DFT results

gaseous TaCl5(PH3)⁻, doublet, anion of: pentachloro(phosphine)tantalum
functional: ωB97X-D3(BJ)
∠(Cl–Ta–P)_max: 174 deg